1. WSe<sub>2</sub> (tungsten selenide), primary knock-on tungsten atom, 2H, struck atom bonded to 6 Se, 150-atom supercell, T = 0 K, r2SCAN+rVV10 lattice, kick direction near 3° off [-1010], 38° from pointing at a bonded neighbour, straight-line path 1.6 Å from the W atom 2.9 Å in front, one run after a 42.8 eV kick: RPBE on r2SCAN geometries (remark: not checked against measurements) potential energy over the perfect crystal's (at the trajectory's highest frame) 30.70 eV
2. Sb<sub>2</sub>Te<sub>3</sub>, primary knock-on tellurium atom, tetradymite, CN = 6 (Sb), 140-atom cell, T = 0 K, r2SCAN+rVV10 cell parameters, knock-on direction ≈3° off [11-20] and 45° off the line to a bonded neighbour, straight path missing the Te atom 4.3 Å ahead by 0.2 Å, E<sub>PKA</sub> = 22.6 eV, single trajectory: HSE06 on r2SCAN geometries (remark: not checked against measurements) potential energy over the perfect crystal's (at the trajectory's highest frame) 13.94 eV
3. GaN (gallium nitride) (P6<sub>3</sub>mc, #186), primary knock-on nitrogen atom, wurtzite, PKA bonded to 4 Ga, 192-atom supercell at 0 K, launched away from a bonded neighbor about 3° off that bond axis, 68° from the direction to a bonded neighbor, 107° from the c axis, impact parameter 1.4 Å with the N atom 4.3 Å ahead, single trajectory at a PKA energy of 17.2 eV: HSE06 on r2SCAN geometries (remark: not checked against measurements) potential energy over the perfect crystal's (at the trajectory's highest frame) 14.11 eV
4. GaP (gallium phosphide) (F-43m, #216), primary knock-on gallium atom, E<sub>recoil</sub> = 35.7 eV, single run, T = 0 K, N = 144 atoms, CN = 4 (P), PKA direction [1 1 0.17], 28° off the PKA→P bond vector, impact parameter b = 0.5 Å to Ga 3.8 Å ahead: r2SCAN molecular dynamics potential energy over the perfect crystal's (at 5.7 fs) 2.27 eV, potential energy over the perfect crystal's (at 8.06 fs) 4.79 eV, potential energy over the perfect crystal's (at 11.87 fs) 8.20 eV, potential energy over the perfect crystal's (at 17.62 fs) 6.56 eV, potential energy over the perfect crystal's (at 26.13 fs) 10.23 eV, potential energy over the perfect crystal's (at 38.09 fs) 15.24 eV
5. HfO<sub>2</sub> (hafnium oxide), primary knock-on oxygen atom, baddeleyite-type monoclinic phase with a < b < c and β = 99°, 192-atom cell, T = 0 K, one run, primary knock-on atom bonded to 3 Hf, launched with 27.1 eV at ~3° off [100] and 34° from head-on with a bonded neighbour, aimed to miss the O atom 2.8 Å ahead by 1.1 Å: HSE06 on r2SCAN geometries (remark: not checked against measurements) potential energy over the perfect crystal's (at the trajectory's highest frame) 18.83 eV
6. BN (F-43m, #216), primary knock-on nitrogen atom, single 29.7 eV recoil event in a 184-atom cell at 0 K, 4-fold B coordination, launched ~3° from [100] and 52° from the vector to a bonded neighbour, initial line of flight passing 0.2 Å from the N atom 3.6 Å ahead: HSE06 on r2SCAN geometries (remark: not checked against measurements) potential energy over the perfect crystal's (at the trajectory's highest frame) 24.70 eV
7. WS<sub>2</sub> (tungsten sulfide), primary knock-on sulfur atom, 2H phase, CN = 3 (W), 150-atom supercell, T = 0 K, r2SCAN+rVV10 lattice parameters, v₀ ∥ [0.8 -1 0.2 -0.14], 60° from a bond axis, miss distance 1.4 Å to the S atom 2.8 Å ahead, single MD trajectory, 14.3 eV PKA: HSE06 on r2SCAN geometries (remark: not checked against measurements) potential energy over the perfect crystal's (at the trajectory's highest frame) 11.82 eV
8. AlAs (F-43m), recoiling Al atom, bonded to 4 As, 144-atom cell at 0 K, kicked about 3° off [110], 38° from pointing at a bonded neighbour, on a line that passes 0.2 Å from the Al atom 4.0 Å ahead, one trajectory after a recoil of 11.9 eV: r2SCAN molecular dynamics potential energy over the perfect crystal's (at 37.33 fs) 5.55 eV, potential energy over the perfect crystal's (at 53.33 fs) 7.73 eV, potential energy over the perfect crystal's (at 82.07 fs) 8.44 eV, potential energy over the perfect crystal's (at 120.8 fs) 9.33 eV, potential energy over the perfect crystal's (at 183.79 fs) 8.88 eV, potential energy over the perfect crystal's (at 271.44 fs) 7.76 eV